Calculated properties

formula  functional  remark  result
Fm-3m SrSe(100) on P4/nmm LaOF(100), fit 2  r²SCAN+rVV10 with HSE06 band edges  -  valence band offset (SrSe relative to LaOF) 1.99 eV; conduction band offset (SrSe relative to LaOF) -1.46 eV
cubic SrS (100) grown on rhombohedral KSmS2 (10-14)  r²SCAN+rVV10 with HSE06 band edges  4f levels left out  valence band offset (SrS relative to KSmS2) -0.0776 eV; conduction band offset (SrS relative to KSmS2) 0.248 eV
rhombohedral InF3 (01-12) grown on rhombohedral MoS2 (0001)  r²SCAN+rVV10 with HSE06 band edges  -  valence band offset (InF3 relative to MoS2) -4.79 eV; conduction band offset (InF3 relative to MoS2) 0.239 eV
P212121 BeO2H2(001) on I4/mmm CaO2(001)  r²SCAN+rVV10 with HSE06 band edges  -  valence band offset (BeO2H2 relative to CaO2) -0.889 eV; conduction band offset (BeO2H2 relative to CaO2) 1.60 eV
zircon-type TaBO4 (110) grown on tetragonal Ba2PbO4 (001)  r²SCAN+rVV10 with HSE06 band edges  -  valence band offset (TaBO4 relative to Ba2PbO4) -1.70 eV; conduction band offset (TaBO4 relative to Ba2PbO4) 1.18 eV
cubic BeSe (110) grown on tetragonal HgCdTe2 (112) [zincblende (110)]  r²SCAN+rVV10 with HSE06 band edges  -  valence band offset (BeSe relative to HgCdTe2) -1.00 eV; conduction band offset (BeSe relative to HgCdTe2) 1.90 eV
tetragonal ThOTe (001) grown on orthorhombic CsPbBr3 (010)  r²SCAN+rVV10 with HSE06 band edges  -  valence band offset (ThOTe relative to CsPbBr3) 0.154 eV; conduction band offset (ThOTe relative to CsPbBr3) -0.972 eV
cubic SiGe (110) grown on tetragonal CdZnTe2 (100) [zincblende (110)]  r²SCAN+rVV10 with HSE06 band edges  -  valence band offset (SiGe relative to CdZnTe2) 0.873 eV; conduction band offset (SiGe relative to CdZnTe2) 0.352 eV
tetragonal ZnGeAs2 (100) grown on cubic SrTiO3 (100), fit 2  r²SCAN+rVV10 with HSE06 band edges  -  valence band offset (ZnGeAs2 relative to SrTiO3) 2.71 eV; conduction band offset (ZnGeAs2 relative to SrTiO3) 0.399 eV
α-CaF2 (111) grown on tetragonal MnF2 (100)  r²SCAN+rVV10 with HSE06 band edges  -  valence band offset (CaF2 relative to MnF2) -2.97 eV; conduction band offset (CaF2 relative to MnF2) 1.70 eV
rhombohedral AlF3 (0001) grown on tetragonal CdAs2 (100)  r²SCAN+rVV10 with HSE06 band edges  -  valence band offset (AlF3 relative to CdAs2) -7.05 eV; conduction band offset (AlF3 relative to CdAs2) 2.79 eV
Fm-3m Rb2Se(111) on Fd-3m MgAl2O4(111), fit 2  r²SCAN+rVV10 with HSE06 band edges  -  valence band offset (Rb2Se relative to MgAl2O4) 0.181 eV; conduction band offset (Rb2Se relative to MgAl2O4) -4.46 eV
orthorhombic CaNb2O4 (010) grown on anosovite-type Ta3N5 (001)  r²SCAN+rVV10 with HSE06 band edges  -  valence band offset (CaNb2O4 relative to Ta3N5) 1.80 eV; conduction band offset (CaNb2O4 relative to Ta3N5) 1.65 eV
cubic K2Se (111) grown on cubic Ge (111)  r²SCAN+rVV10 with HSE06 band edges  -  valence band offset (K2Se relative to Ge) -1.36 eV; conduction band offset (K2Se relative to Ge) 0.933 eV
P-3m1 Nd2O2S(01-11) on I-42m Zr3GeO8(101)  r²SCAN+rVV10 with HSE06 band edges  4f levels left out  valence band offset (Nd2O2S relative to Zr3GeO8) 1.40 eV; conduction band offset (Nd2O2S relative to Zr3GeO8) -0.426 eV
I-42d AgGaSe2(101) on F-43m ZnSe(110)  r²SCAN+rVV10 with HSE06 band edges  -  valence band offset (AgGaSe2 relative to ZnSe) 0.0756 eV; conduction band offset (AgGaSe2 relative to ZnSe) -0.877 eV